{"compound": "amorphous oxide with a metal composition of In:Ga:Zn = 5:1:3", "system": "O atom (neighbours Ga at 1.86 Å (which has 4 O), Zn at 1.97 Å (4 O), In at 2.19 Å (5 O), In at 2.35 Å (6 O); 3.06 Å from the defect) at an O vacancy with one H 2.4 Å away (charge 0; as H on metal; the missing O was bonded to 2 In, 1 Ga and 1 Zn; the metals nearest to the vacant site are In at 2.0 Å, In at 2.0 Å, In at 2.6 Å, In at 3.3 Å and Ga at 3.5 Å)", "method": "r²SCAN", "remark": "not checked against measurements; a learned potential made the glass; the structure isn't a minimum in HSE06; it may ionize in a larger cell; this form is never the stable one in HSE06", "Fermi contact coupling A_iso of ¹⁷O [MHz]": -41.0, "smallest-magnitude ¹⁷O A-tensor principal component [MHz]": -33.4, "intermediate-magnitude principal component of the oxygen-17 hyperfine interaction [MHz]": -33.4, "largest-magnitude principal value of the ¹⁷O hyperfine tensor [MHz]": -56.3}
{"compound": "amorphous InGaO_x (In/Ga = 1/1)", "system": "O atom (neighbours Ga at 1.83 Å (which has 4 O), Ga at 1.86 Å (3 O), Ga at 2.07 Å (5 O); 3.28 Å from the defect) at an O vacancy holding one H (charge 0; as H on metal; the missing O was bonded to 2 In and 1 Ga; nearest metals Ga at 2.0 Å, In at 2.0 Å, In at 2.1 Å, In at 3.7 Å and Ga at 3.7 Å)", "method": "r²SCAN", "remark": "not checked against measurements; a learned potential made the glass; it may ionize in a larger cell; this form is never the stable one in HSE06", "Fermi contact coupling A_iso of ¹⁷O [MHz]": -96.0, "smallest-magnitude ¹⁷O A-tensor principal component [MHz]": -86.0, "intermediate-magnitude principal component of the oxygen-17 hyperfine interaction [MHz]": -86.0, "largest-magnitude principal value of the ¹⁷O hyperfine tensor [MHz]": -117}
{"compound": "low-density amorphous InGaZnO₄ (4.75 g/cm³)", "system": "O atom (neighbours Ga at 1.85 Å (which has 4 O), In at 2.09 Å (4 O), Zn at 2.10 Å (4 O), In at 2.28 Å (6 O); 3.11 Å from the defect) at an O vacancy holding one H (charge 0; as H on metal; the missing O was bonded to 3 In; nearest metals In at 1.8 Å, In at 2.0 Å, In at 2.2 Å, Zn at 3.1 Å and Zn at 3.3 Å)", "method": "r²SCAN", "remark": "not checked against measurements; a learned potential made the glass; it may ionize in a larger cell; this form is never the stable one in HSE06", "Fermi contact coupling A_iso of ¹⁷O [MHz]": -57.1, "smallest-magnitude ¹⁷O A-tensor principal component [MHz]": -47.9, "intermediate-magnitude principal component of the oxygen-17 hyperfine interaction [MHz]": -48.0, "largest-magnitude principal value of the ¹⁷O hyperfine tensor [MHz]": -75.4}
{"compound": "amorphous In-Zn oxide (In:Zn = 5:1)", "system": "O atom (neighbours In at 2.03 Å (which has 5 O), In at 2.08 Å (4 O), In at 2.16 Å (6 O); 3.38 Å from the defect) at an O vacancy holding one H (charge 0; as H on metal; the missing O was bonded to 3 In; nearest metals In at 2.1 Å, In at 2.1 Å, In at 2.2 Å, In at 3.1 Å and Zn at 3.5 Å)", "method": "LAK on r2SCAN geometries", "remark": "not checked against measurements; a learned potential made the glass; the structure isn't a minimum in HSE06; it may ionize in a larger cell; this form is never the stable one in HSE06", "Fermi contact coupling A_iso of ¹⁷O [MHz]": -61.5, "smallest-magnitude ¹⁷O A-tensor principal component [MHz]": -42.3, "intermediate-magnitude principal component of the oxygen-17 hyperfine interaction [MHz]": -43.0, "largest-magnitude principal value of the ¹⁷O hyperfine tensor [MHz]": -99.1}